Calculated properties

Crystal & Space group & Functional & Incompressibility [GPa] \\
\hline
KNa3GeNb2TeO12 & R3 & r²SCAN & 86 \\
MgAs2O5 & P21/c & r²SCAN & 33 \\
Ba3Ge2S2 & P2/c & r²SCAN & 32 \\
LiB6C & Amm2 & r²SCAN & 194 \\
KMo4Se2S6 & P-1 & r²SCAN & 37 \\
Y2Zr5O13 & P1 & r²SCAN & 199 \\
Re7CN2 & P-3m1 & r²SCAN & 419 \\
Mg15ZnS16 & Cmm2 & r²SCAN & 61 \\